Simulation summary

When the recoil ejection of Si(OH) from the surface of 4H-SiC(0001), with one OH on each top Si atom (kick along the outward normal to the group Si(OH) as a whole, which has 3 Si-C bonds to the surface and whose Si lies 2.06 Å below the highest atom, 0.98 nm² cell at 0 K) is calculated with r²SCAN (remark: not checked against measurements), the frozen-atom removal energy (to take neutral Si(OH) far away with every atom frozen) is 10.14 eV.

When a surface O atom (bonded to H and Zn, and to Sn of the adsorbate; donating an H bond to O; 0.6 Å above the adsorbate-free surface's top heavy atom) beside the adsorbed product of the step O-SnCl3* + H2O → O-SnCl2(OH)* + HCl (earlier: SnCl4 binds at O-H and loses Cl as HCl) on hydroxylated (0001) surface of wurtzite ZnO with 5.6 bridging OH groups per nm² (surface coverage 0.92 nm⁻²) is calculated with HSE06 ΔSCF on r2SCAN+rVV10 geometries (remark: its lab check passed, but had no case like this; the slab has an unscreened polarization field; the slab's own field lowers the top's lines by roughly 0.2 eV against the substrate's; the product may have lower forms), the core-level O 1s binding energy (from the vacuum level of the adsorbate-free surface, calibrated to one measured line) is 534.39 eV and the core-level O 1s binding-energy shift (relative to the substrate's own line) is 1.28 eV.

We ran RPBE//rev-vdW-DF2 on scission of surface-bound CHC into surface-bound CH and a carbon adatom on the Al termination of NiAl(100) (remark: not checked against measurements) and found that its reaction energy (each species adsorbed separately) is -0.83 eV.

We ran a mean-field microkinetic model on optB88-vdW//rev-vdW-DF2 (worse than guessing on published processes) on ABC-type thermal RhAl ALD on Al/Rh-terminated RhAl(110) (A: Rh(acac)3, B: Al(CH3)2Cl, C: H2) (doses: 10 Pa for 2 s then 100 Pa for 10 s then 100 Pa for 10 s, with 5 s purges, acac: acetylacetonate) (remark: this model missed its lab check; the model has no sink for the precursor's carbon, so any that stays limits growth; self-limited growth, off the film's composition, with solid Al2O3 favoured) and found that its net Al growth per cycle (400 °C) is 0.81 atoms/nm² and its net Rh growth per cycle (400 °C) is 0.35 atoms/nm².

We ran PBEsol ΔSCF on r2SCAN geometries on an O atom (bonded to 2 W at 2.02 to 2.12 Å, 1 Zr at 2.17 Å and 1 La at 2.49 Å; bonded to the added La; 1.4 Å outside the electrode's outer plane that the polarization points towards) at La on Zr's site (2.7 Å into the orthorhombic Hf0.5Zr0.5O2 from the electrode's outer plane that the polarization points towards) in a stack of W(001)/orthorhombic Hf0.5Zr0.5O2/W(001) stack with 6.0 extra O atoms per nm² (remark: atoms' shifts narrowly missed their lab check; one small model of the interface; the stack has a lower, rebuilt form; includes a wider rearrangement of the stack) and found that its core-level O 1s binding-energy shift (relative to the same atom without the defect) is -0.44 eV, its initial-state part of the O 1s shift (relative to the same atom without the defect) is -0.36 eV and its final-state (screening) part of the O 1s shift (relative to the same atom without the defect) is -0.08 eV.

When a C atom (bonded to 2 H and 2 C; C-C 1.50 to 1.52 Å) of intact adsorbed Ru(EtCp)2 on bare β-Si3N4(0001) (coverage 0.67 per nm²) is calculated with PBEsol ΔSCF on r2SCAN+rVV10 geometries (remark: its lab check passed, but had no case like this; the surface is metastable, as it has a lower form; partly dissociated, with a bond stretched by over 18%), the core-level C 1s binding energy (from the vacuum level of the adsorbate-free surface, calibrated to one measured line) is 291.53 eV.

We ran HSE06-D3(BJ)//r2SCAN+rVV10 on the reaction Al* + 3 F* + 2 N2H4(g) → Al vacancy + AlF3(N2H4)2(g) at a top Al atom (originally bonded to 6 F) on six-coordinate site of α-AlF3(01-12) (1.92 nm² surface cell) (remark: not checked against measurements) and found that its overall reaction energy per atom removed is 2.49 eV.

We ran TASK on r2SCAN geometries on B-doped ZnO (P63mc, 1.39% of Zn sites substituted, 5.9×10²⁰ cm⁻³) (regularly spaced neutral dopants, constrained to the pristine r2SCAN cell, no SO coupling) (remark: the same calculation in HSE06 missed its lab check) and found that its calculated change in the band gap on doping (between the host-like band edges) is -0.038 eV.

We ran rev-vdW-DF2 on the band of the Si-O stretch of OH bonded to Si (mixed with the bend of OH bonded to Si; motion of the slab's own bonds; the higher in wavenumber of 2 such; one mode per cell) at the reacting site before the step Zr-O-H* + Hf(NMe2)4 → Zr-O-Hf(NMe2)3* + HNMe2 (earlier: ZrCl4 binds at O-H and loses Cl as HCl, then H2O replaces the grafted group's Cl with OH, releasing HCl (three times)) on α-cristobalite SiO2(101) surface with 4.9 single silanol groups per nm² (cell area 1.6 nm²) (remark: such values missed their lab check in r2SCAN+rVV10) and found that its harmonic wavenumber is 986 cm-1.

We ran HSE on a Fe–Cd defect pair (Fe_Ga–Cd_Ga) in GaN (gallium nitride) (charge -1, spin 5/2, about Cs symmetry, nucleus: Fe with 4 N at 1.90 to 1.99 Å, part of the defect and with the most spin) (remark: transition-metal guests' couplings missed their lab check; the orbital term is left out, and may be large) and found that its isotropic ⁵⁷Fe hyperfine coupling a is -15.2 MHz and its axial ⁵⁷Fe hyperfine coupling b (A∥ = a + 2b) is -0.21 MHz.

We ran rev-vdW-DF2 on the reaction Cu(dmap)2(g) + [AlCl3]2(g) + 3 H2(g) → CuAl2(s) + Hdmap(g) + CH3N(CH3)CH2C(CH3)O(g) + 6 HCl(g) (Hdmap: 1-dimethylamino-2-propanol, dmap: 1-dimethylamino-2-propoxide) (remark: this method missed its lab check, putting depositions too far uphill) and found that its electronic reaction energy is 6.17 eV, its reaction free energy with each gas at 1 bar (200 °C) is 3.58 eV, its reaction free energy with each gas at 1 bar (300 °C) is 3.06 eV and its reaction free energy with each gas at 1 bar (400 °C) is 2.54 eV.

When a metal with a share of the trapped electrons at interstitial H (charge -1; with two electrons trapped on metals) in amorphous Ga-Zn oxide (Ga:Zn = 5:1) is calculated with r2SCAN ΔSCF (remark: not checked against measurements; a learned potential made the glass; without the cell's charged background, about 0.2 eV higher per unit of positive charge; some sites may ionize in a larger cell; most sites include a lasting rearrangement of the glass), the core-level Zn 2p binding-energy shift (relative to its element's mean in the defect-free film, mean over 9 sites where that is Zn) is -0.09 eV, the core-level Zn 2p binding-energy shift (relative to its element's mean in the defect-free film, lowest of 9 sites where that is Zn) is -0.68 eV and the core-level Zn 2p binding-energy shift (relative to its element's mean in the defect-free film, highest of 9 sites where that is Zn) is 0.76 eV.

When Fe on Zr's site in ZrO2 [P42/nmc] is calculated with r²SCAN (remark: this charge state isn't settled), the distance from the Fe atom to its nearest neighbour, O (charge -4) is 1.92 Å and the displacement of the Fe atom from the lattice site (charge -4) is 1.18 Å.

When the gas-phase ion-pair formation e⁻ + Hf(NHMe)(NMe2)3 → Hf(NMe2)3⁺ + NHMe⁻ + e⁻ is calculated with r2SCAN-D4//ωB97X-D3(BJ) (remark: not checked against measurements), the thermochemical threshold energy at 0 K is 9.05 eV.

We ran r2SCAN molecular dynamics on one impact of a neutral 5 eV Cl atom on free-standing single-layer graphene (incident along the normal, aimed at a point 0.1 Å from the highest C atom, on a line that passes 0.10 Å from C at the top and 1.36 Å from C at the top, slab at 0 K, depths below the host's highest atom, negative above it) (remark: one trajectory, not a mean) and found that its kinetic energy of the projectile (at 104.2 fs) is 1.04 eV.

We ran r²SCAN on Al on Si's site next to N on Si's site in diamond cubic Si [Fd-3m] (net spin 0 μB at charge 0 and 1 μB at charge -1) (remark: such barriers missed their lab check, and real ones can be far lower) and found that its classical capture barrier from the configuration-coordinate curves (electron capture at charge 0) is 0.15 eV.

When a Si atom (bonded to 3 Cl and Si) of intact adsorbed Si2Cl6 on non-crystalline HfO2 carrying 6.7 OH per nm² of surface (surface coverage 0.84 nm⁻²) is calculated with HSE06 ΔSCF on r2SCAN+rVV10 geometries (remark: not checked against measurements; one small patch, and a learned potential made the glass; at best metastable, as a reacted form is lower), the core-level Si 2p3/2 binding-energy shift (relative to Si bonded to 3 Cl and Si in gaseous Si2Cl6) is -2.68 eV.

When an In atom (bonded to 5 O; to 6 O without the defect; 2.60 Å from the defect) at an O vacancy (charge +2; the missing O was bonded to 1 In and 2 Ga; nearest metals Ga at 2.6 Å, In at 2.6 Å, Ga at 2.8 Å, Ga at 3.0 Å and Ga at 3.2 Å) in amorphous InGaZnO_x (In/Ga/Zn molar ratio 1/4/1) is calculated with r²SCAN (remark: such values missed their lab check, which had only other elements; a learned potential made the glass; the sign means little, as η is near 1), the quadrupole coupling C_Q of ¹¹⁵In is 250 MHz and the field-gradient asymmetry η is 0.99.

When Li on Ga's site next to Ti on Ga's site in beta-Ga2O3 [C2/m] (charge 0, spin 1/2, on the Ga site with 4 O at a mean 1.84 Å and the Ga site with 6 O at a mean 2.00 Å, about C1 symmetry, nucleus: Ga with 4 O at 1.82 to 1.89 Å, 1.89 Å from the atom with the most spin) is calculated with DD-PBE0 on HSE06 geometries, the quadrupole coupling eQVzz/h of ⁶⁹Ga is -24.0 MHz and the net spin on the atom (in its Voronoi cell) is -0.006 electrons.

We ran r2SCAN ΔSCF on r2SCAN+rVV10 geometries on a Cl atom (in Cl2OV; bonded to V; accepting an H bond from O; Cl-V 2.29 Å) of the adsorbed product of the step O-H* + VOCl3 → O-VOCl2* + HCl on hydroxylated α-Al2O3(0001), with 15.3 bridging OH per nm² (coverage 0.73 per nm²) (remark: its lab check passed, but had no case like this; the product may have lower forms) and found that its core-level Cl 2p3/2 binding energy (from the vacuum level of the adsorbate-free surface, calibrated to one measured line) is 202.14 eV.

When a single Ti adatom on Cu(100) with both in-plane lattice constants reduced by 1.5% is calculated with r2SCAN+rVV10, the distance to the nearest Cu atom (at its lowest site) is 2.52 Å, the height above the clean surface's outermost atom (at its lowest site) is 1.81 Å, the Bader charge (at its lowest site) is 0.95 e and the magnitude of its Hirshfeld spin moment (at its lowest site) is 1.87 μB.

When the decomposition of surface-bound MoF6 to surface-bound MoF5 and F on Mo(110) with 3.6 coadsorbed CH3 per nm² (surface cell area 1.12 nm²) is calculated with harmonic transition-state theory on optB88-vdW//rev-vdW-DF2 (remark: the same calculation in rev-vdW-DF2 missed its lab check on clean surfaces' barriers; any barrier to entering the layer is left out; the saddle is mainly another motion than the bond's breaking; may be too fast, as any rise to the separated fragments isn't counted; further bonds break past the saddle), the log10 of the reaction probability per collision from the gas (300 °C, if the layer doesn't block it) is 0.0.

When an H atom (of a hydroxyl; nearest O at 0.969 and 2.38 Å; its O has Zn at 1.97 Å (which has 4 O), Zn at 2.02 Å (4 O), Zn at 2.14 Å (4 O)) at interstitial H (charge -1; as a hydroxyl; nearest metals Zn at 2.5 Å, Zn at 2.6 Å, Zn at 2.7 Å, Zn at 2.8 Å and Zn at 2.9 Å) in In-Zn-O in the amorphous phase (In:Zn at. ratio 1:2) is calculated with HSE06 on r2SCAN geometries (remark: such values missed their lab check, which had only other elements; a learned potential made the glass; it may ionize in a larger cell; metals trap two of the electrons, and in HSE06 such forms are almost never as stable as charge +1; includes a lasting rearrangement of the glass), the quadrupole coupling C_Q of ²H is 0.291 MHz and the field-gradient asymmetry η is 0.04.

We ran r2SCAN ΔSCF on HSE06 geometries on an O atom (bonded to 1 H at 0.97 Å, 1 Al at 2.08 Å, 1 Zn at 2.08 Å and 1 Ga at 2.12 Å; bonded to the added H; 0.6 Å into the amorphous In3GaZn2O8 from the interface) at Ti on In's site with added H (charge +2; 1.9 Å into the amorphous In3GaZn2O8 from the interface) in a stack of bilayer of a-Al2O3 on top of a-In3GaZn2O8 (remark: atoms' shifts narrowly missed their lab check; one small model of the interface) and found that its core-level O 1s binding-energy shift (relative to the mean line inside the amorphous In3GaZn2O8 without the defect) is 2.47 eV.